According to r2SCAN, ThBe2Ge2 (space group I4/mmm) has a formation energy of -0.3 eV per atom. At the r2SCAN level, LaSc5Zn6 (space group #123) shows a formation energy of -0.4 eV per atom. According to r2SCAN, TbHo2BiO3 (space group #12) has a formation energy of -3.1 eV per atom. At the r2SCAN level, Na4Pd3 (space group #191) shows a formation energy of -0.1 eV per atom. According to r2SCAN, HgTe2O5 (space group #60) has a formation energy of -0.9 eV per atom. At the r2SCAN level, CaNi2B2 (space group #139) shows a formation energy of -0.3 eV per atom. According to r2SCAN, Ti2CuBe2 (space group #127) has a formation energy of -0.2 eV per atom. According to r2SCAN, La5ThIn2 (space group I4/mmm) has a formation energy of -0.3 eV per atom.